Calculated properties

6H hexagonal perovskite rubidium magnesium chloride was studied in r2SCAN+rVV10, where its dE_g/dP equals 170 meV/GPa, its calculated ∂E$_{g}$/∂(ln V) equals -5.46 eV, its calculated V(∂E$_{g}$^dir/∂V) equals -5.46 eV and its hydrostatic bulk modulus equals 32.2 GPa.